compound  system  method  remark  result
the reaction (Cp)* → cyclo[CCHCHCHCH]* + H* on Si-terminated hexagonal MoSi2(10-11)  -  optB88-vdW//rev-vdW-DF2  not checked against measurements  reaction energy for separately adsorbed reactants and products -0.60 eV
reaction HCl* → Cl* + H* on Si-terminated NbSi₂(101̄2) precovered with 13.7 F per nm²  periodic surface cell of 1.53 square nanometres  optB88-vdW//rev-vdW-DF2  not checked against measurements; the surface itself rearranges; may include a further rebuilding of the surface  reaction energy for separately adsorbed reactants and products -0.98 eV
the reaction Ir(CO)2* → Ir(CO)* + CO* on Ir(100)  -  r2SCAN+rVV10//rev-vdW-DF2  this method puts whole depositions too far uphill  reaction energy for separately adsorbed reactants and products -0.24 eV
the reaction RuCl2(CO)3* + AlH3* → RuCl(CO)3* + AlH3Cl* on Al/Ru-terminated RuAl(110)  -  RPBE//rev-vdW-DF2  this method puts whole depositions too far uphill  reaction energy for separately adsorbed reactants and products -0.42 eV
SiH₄(ads) → SiH₃(ads) + H(ads) on Mo₃Si(110) (Si termination, Br precoverage 7.4 nm⁻²)  periodic surface cell of 1.35 square nanometres  RPBE//rev-vdW-DF2  not checked against measurements; the layer rearranges into a higher form than its reference, and a lower one may exist; an adsorbed state may be short-lived  reaction energy for separately adsorbed reactants and products 1.10 eV
adsorbate-free TiN(111) ending in a top layer of Ti  etch step HCl(g) → Cl (on 3 Ti) + H (on 3 Ti) (HCl breaking its H-Cl bond), in-plane supercell area: 0.93 nm2  rev-vdW-DF2//r2SCAN+rVV10  not checked against measurements; its electronic state is in doubt; r2SCAN+rVV10's magnetism here may be an artefact  reaction energy from the separated reactants to the product -3.81 eV
clean strained Si(001)-(2×1), ε_∥ = −1.5%  reaction Bi (adatom) + Si (top layer) → Bi (top layer) + Si (adatom) (an adatom's exchange into the top layer), 2.29 nm² simulation cell  HSE06-D3(BJ)//r2SCAN+rVV10  not checked against measurements; its electronic state is in doubt  Δ_rE -0.19 eV
*CH₃CHCH₂ → *CH₂CHCH₂ + *H over Rh(100)  -  optB88-vdW//rev-vdW-DF2  not checked against measurements  reaction energy for separately adsorbed reactants and products -0.34 eV
amorphous Ga2O3  reaction Ga-O + NH3 → Ga-NH2 + H-O of one molecule with one Ga-O bond, at one 1.84 Å bond picked as typical, with the attacked Ga bonded to 4 O, and the leaving O to 3 Ga at angles of 114° and 114° to the bond  r2SCAN on r2SCAN+rVV10 geometries  the same calculation in r2SCAN+rVV10 missed its lab check on reaction energies; a learned potential made the glass; other bonds change too; the search is unsure in glasses with a metal; the attacked bond doesn't fully break; includes a lasting rearrangement of the glass  Δ_rE relative to the infinitely separated molecule and glass, negative if exoergic 1.39 eV
amorphous InGaZnO4  reaction Ga-O + HBr → Ga-Br + H-O of one molecule with one Ga-O bond, at one 2 Å bond picked for a low transition state, with the attacked Ga bonded to 5 O, and the leaving O to 2 Ga and 2 In at angles of 93°, 100° and 121° to the bond  r2SCAN on r2SCAN+rVV10 geometries  the same calculation in r2SCAN+rVV10 missed its lab check on reaction energies; a learned potential made the glass; other bonds change too; the search is unsure in glasses with a metal; the molecule falls apart with no barrier; the attacked bond doesn't fully break; includes a lasting rearrangement of the glass  Δ_rE relative to the infinitely separated molecule and glass, negative if exoergic -0.20 eV
SiH₃SiH₂* → SiH₃* + SiH₂* on Si-precovered (8.2 nm⁻²) Ru/Si-terminated CsCl-type RuSi(110)  periodic surface cell of 0.97 square nanometres  RPBE//rev-vdW-DF2  not checked against measurements; the surface itself rearranges; an adsorbed state may be short-lived; a pose with a barely broken bond is lower  reaction energy for separately adsorbed reactants and products -0.86 eV
HCOOH* → COOH* + H* on Mo(110) precovered with 3.6 PF₃/nm²  periodic surface cell of 1.12 square nanometres  r2SCAN+rVV10//rev-vdW-DF2  not checked against measurements  reaction energy for separately adsorbed reactants and products -0.42 eV
clean (111) surface of Al  reaction ZnEt* → Zn* + Et* (further dissociation; following ZnEt2 → ZnEt* + Et*; the grafted Zn is bonded to three Al of the surface), 1.10 nm² simulation cell  rev-vdW-DF2//r2SCAN+rVV10  not checked against measurements  Δ_rE 0.16 eV; reaction energy to the product, at the best site found -0.17 eV
β-Si3N4(0001) with 6.0 F and 6.0 NH per nm²  etch step (*N)2(*NH)SiF + Cl(g) → (*N)2SiClF + *NH• (Cl• breaking the Si-N back bond (to *NH), from the Si side), 1.50 nm² cell  r2SCAN+rVV10  not checked against measurements; other bonds change too; without the halogen atom's spin-orbit coupling  reaction energy from the separated reactants to the product 3.45 eV
(100) silicon with a 2×1 dimer reconstruction and every dimer atom singly Cl-terminated  etch step (*Si)2(*SiCl)SiCl + Cl(g) → Si-Cl-Si, with the radical bridging the two atoms whose bond has parted (Cl• breaking the Si-Si dimer bond; doped with As; As in place of a subsurface Si, two bonds from the site), lateral cell size: 1.18 nm²  r2SCAN+rVV10  not checked against measurements; a state is metallic, and so sensitive to the k-mesh; for very heavy doping, and the dopant's effect is uncertain by about 0.1 eV; without the halogen atom's spin-orbit coupling  reaction energy from separated reactants to product -1.36 eV
the reaction Hhfac* → hfac* + H* on Al/Cu-terminated θ-CuAl2(101)  Hhfac: hexafluoroacetylacetone (enol), hfac: hexafluoroacetylacetonate  RPBE//rev-vdW-DF2  not checked against measurements; the surface itself rearranges  reaction energy for separately adsorbed reactants and products -0.08 eV